Calculated properties

Calculations on the recoil ejection of HfF from the surface of rearranged form of amorphous HfO2 with F, then modified (added HF: 1.7 per nm²) (HfF kicked collectively along the outward normal, 4 Hf–F + 1 Hf–O bonds to the surface, Hf depth 1.84 Å below the top atom, cell area 1.19 nm², 0 K) with r²SCAN molecular dynamics (remark: not checked against measurements; may be off, as the trajectory didn't conserve energy well; a learned potential made the glass; the threshold for a recoil of one of its atoms alone could be quite different) yield a recoil threshold E_th, Hf removed as HfF4 of 11.7 eV.